Calculated properties

amorphous InGaZnO<sub>4</sub> cooled from the melt at 270 K/ps, O atom (bonded to 1 In, 1 Ga and 2 Zn; 3.02 Å from the defect) at interstitial H (charge +1; as a hydroxyl; nearest metals Zn at 2.5 Å, Zn at 2.5 Å, In at 2.7 Å, Ga at 3.0 Å and Ga at 3.0 Å)
functional: LAK on r2SCAN geometries
remark: such values missed their lab check; a learned potential made the glass
¹⁷O NMR quadrupolar coupling parameter C_Q: 2.41 MHz